- bilayer of GaSe-type Ga2SeTe (Se-Ga-Ga-Te from the bottom) on GaSe-type Ga2SeTe (Te-Ga-Ga-Se from the bottom) in AbbA AccA stacking, sites lettered from the bottom, anions in capitals: r²SCAN+rVV10 (remark: not checked against measurements) energy difference from the AbbA BaaB stacking 77.55 meV per unit cell, perpendicular distance between facing atomic planes of neighbouring layers 3.994 Å
- bilayer of GaSe-type GaInTe2 (Te-Ga-In-Te from the bottom) on GaSe-type GaInTe2 (Te-In-Ga-Te from the bottom) with its upper layer shifted 5/12 of the cell's long diagonal from AbbA AccA stacking, sites lettered from the bottom, anions in capitals, AbbA BaaB is at 1/3: r²SCAN+rVV10 (remark: not checked against measurements) energy difference from the AbbA BaaB stacking 10.84 meV per unit cell, perpendicular distance between facing atomic planes of neighbouring layers 3.587 Å
- bilayer of GaSe-type Ga2SSe (Se-Ga-Ga-S from the bottom) on GaSe in AbbA CbbC stacking, sites lettered from the bottom, anions in capitals, strained to a common lattice: r²SCAN+rVV10 (remark: not checked against measurements) energy difference from the AbbA BaaB stacking 3.68 meV per unit cell, perpendicular distance between facing atomic planes of neighbouring layers 3.317 Å, potential step (top vacuum minus bottom vacuum) -220.4 mV, interlayer shear mode frequency in the rigid-layer approximation 12.9 cm⁻¹, interlayer breathing mode frequency in the rigid-layer approximation 24.5 cm⁻¹, Δn_e transferred from the lower to the upper layer 0.01 ×10¹² cm⁻²
- an antiparallel bilayer of GaSe-type InS in AbbA AccA stacking, sites lettered from the bottom, anions in capitals: rev-vdW-DF2 (remark: not checked against measurements) energy difference from the AbbA BaaB stacking 83.16 meV per unit cell, perpendicular distance between facing atomic planes of neighbouring layers 3.676 Å